low-density a-InGaZnO₄ (ρ = 5.53 g/cm³), Ga atom (bonded to 5 O; 3.69 Å from the defect) at an O vacancy (charge +2; the missing O was bonded to 2 In and 1 Ga; nearest metals In at 2.1 Å, In at 2.5 Å, Ga at 2.6 Å, Ga at 3.2 Å and Zn at 3.6 Å) by r2SCAN meta-GGA (remark: not checked against measurements; a learned potential made the glass; includes a lasting rearrangement of the glass; without the cell's charged background, about 0.2 eV higher per unit of positive charge; with the core hole its sign may differ) → initial-state gallium 1s core-electron binding energy minus its mean value in the film without defects -0.51 eV, initial-state Ga 1s core-level binding energy shift relative to the same atom in the defect-free structure 0.06 eV
gas-phase dissociative ionization e⁻ + HfMe(NMe2) → HfMe + NMe2⁺ + 2 e⁻ by PBE0-D3(BJ)//ωB97X-D3(BJ) (remark: not checked against measurements; the spin-orbit correction may lower a closed shell slightly too much; a ground state's spin is unsure; the ion is taken intact, though it has a lower isomer) → thermochemical reaction threshold ΔE(0 K) 12.58 eV
zb-AlN supercell whose cation sublattice is 8.33% beryllium and whose anion sublattice is 8.33% oxygen, σ = 0, single SQS configuration, Al₄₄Be₄N₄₄O₄ by DFT-LDA (remark: not checked against measurements) → energy relative to the wurtzite phase 40.2 meV per formula unit
N dangling bond (backed by three Ga) near the interface of Si₃N₄ on the polar faces of GaN, 0.9 Å into the GaN from interface 2, the N face, (000-1), of GaN against Si3N4, total charge 0, reaction: N• + H2 → N-H + H by HSE06 hybrid DFT (remark: one path at one site in one model; the released atom ends up bonded, not free; an end point may not be fully relaxed; more than one step, with one saddle converged; not checked against measurements) → E_a,fwd 0.26 eV
the gas-phase dissociative electron attachment e⁻ + HfFCl3 → HfCl3⁻ + F by B2GP-PLYP-D3(BJ)//ωB97X-D3(BJ) (remark: not checked against measurements) → thermochemical reaction threshold ΔE(0 K) 5.52 eV
an isolated pair of neutral Nb and Re atoms, lowest electronic state found, relative to the separate atoms by scalar-relativistic MP2 (remark: not checked against measurements; lacks spin-orbit coupling, which matters here; less sure, as one determinant describes the pair poorly) → interatomic potential at 1.1 Å 126.8 eV, interatomic potential at 1.2 Å 73.21 eV, interatomic potential at 1.3 Å 40.08 eV
an isolated pair of neutral O and Si atoms, lowest electronic state found, the interaction energy over the bare nuclei's repulsion by scalar-relativistic r2SCAN (remark: not checked against measurements) → Coulomb screening function at an internuclear distance of 0.8 Å 0.0345, Coulomb screening function at an internuclear distance of 0.9 Å 0.0202, Coulomb screening function at an internuclear distance of 1 Å 0.00976, Coulomb screening function at an internuclear distance of 1.1 Å 0.00265, Coulomb screening function at an internuclear distance of 1.2 Å -0.00202, Coulomb screening function at an internuclear distance of 1.3 Å -0.00497
Cl_Mo defect 1.7 Å beneath the Si-terminated hexagonal MoSi₂(101̄1) surface, off-site relaxation of Cl by rev-vdW-DF2 (remark: a host atom moved far off its site; metastable, as a structure with a displaced host atom lies lower) → height h of Cl above the top atoms of the bare surface 0.18 Å, Cl displacement from the ideal lattice site 2.29 Å, shortest Cl–Si distance 2.35 Å, shortest Cl–Mo distance 2.53 Å, Cl Bader charge -0.65 e, greatest distance moved by a host atom 1.30 Å
a free-standing (011) film of 8 cation layers cut from polar orthorhombic (Pca21) ZrO2, polar axis c, with 2 × (F⁻ added on the positive face and O replaced by F on the negative face) per 38 Å² cell by one-shot HSE06 on r2SCAN+rVV10 orbitals and geometries (remark: this method missed its lab check; it may have no barrier to the lower form; only metastable; the k-mesh can miss a band edge) → E_vac − E_VBM(bulk) at the positive polar surface 7.05 eV, ionization energy from the bulk VBM at the negative polar surface 6.74 eV
CO* on Mo(321) by detailed balance with unit sticking on r2SCAN+rVV10//rev-vdW-DF2 (remark: the same calculation in rev-vdW-DF2 missed its lab check on binding energies) → common logarithm of the desorption rate coefficient k_des in s⁻¹ at 200 °C -9.3, common logarithm of the desorption rate coefficient k_des in s⁻¹ at 300 °C -4.9, common logarithm of the desorption rate coefficient k_des in s⁻¹ at 400 °C -1.8
transition state of the gas-phase oxidative addition WCp2 + SiH4 → WH(SiH3)Cp2, S = 0 pathway by ωB97X-D3(BJ) (remark: spin-contaminated) → r_Si–H (breaking bond) 1.50 Å, Mayer bond order for the Si-H bond being cleaved 0.85, r(W–Si) for the bond being formed 3.57 Å, forming-bond W-Si Mayer BO 0.12, r(W–H) for the bond being formed 2.47 Å, forming-bond W-H Mayer BO 0.09
TaAl₃ (I4/mmm), D0_22 structure, 0.2 at.% excess Al by r2SCAN + dilute-defect thermodynamics (remark: this method missed its lab check on diffusion in compounds; a lower path may exist) → effective E_a of diffusion by the divacancy mechanism at 300 °C, c direction, sum of formation and migration energies 5.69 eV
the asymmetric 43.1° grain boundary (3 -15 5)/(13 -9 3) (Σ37) in fcc Ir by r2SCAN + Landauer transport (remark: this method missed its lab check; a form of nearly equal energy has another resistance) → specific resistance 0.693 fΩ m², average electron reflection coefficient, incident from the (3 1̄5 5) grain 58.8 %, average electron reflection coefficient, incident from the (13 9̄ 3) grain 58.3 %, ballistic Landauer conductance per unit area 0.8446 ×10¹⁵ S/m²
amorphous In-Ga-Zn oxide (In:Ga:Zn = 1:1:2), In atom (bonded to 4 O and 1 H; to 5 O without the defect; 1.88 Å from the defect) at interstitial H (charge -1; as H on metal; nearest metals Zn at 1.7 Å, In at 1.9 Å, Zn at 2.7 Å, Ga at 2.9 Å and Zn at 3.4 Å) by HSE06 on r2SCAN geometries (remark: such values missed their lab check, which had only other elements; a learned potential made the glass; usually not the lowest form at this charge; includes a lasting rearrangement of the glass) → ¹¹⁵In nuclear quadrupole coupling constant (C_Q) 272 MHz
V_O in a-In-Zn-O (In:Zn = 2:1), 168-atom model no. 2, E_F = E_CBM, chemical potential from ½O₂ by r2SCAN meta-GGA (remark: a learned potential made the glass; not checked against measurements) → formation energy of the energetically most favourable site, charge +2 1.06 eV
clean tungsten (110) surface, reaction TaCl5 → TaCl4* + Cl* at a full inhibitor layer of (dimethylamino)trimethylsilane (bound by SiMe3(NMe2) → SiC5H14N* + ½ H2; 2.0 per nm²), less one molecule per cell,, slab cell with a surface area of 1.48 nm² by optB88-vdW//r2SCAN+rVV10 (remark: not checked against measurements) → TS energy relative to separated reactants -3.81 eV, barrier height measured from the adsorbed state 0.81 eV, energy of the adsorbed products relative to the separated reactants -4.92 eV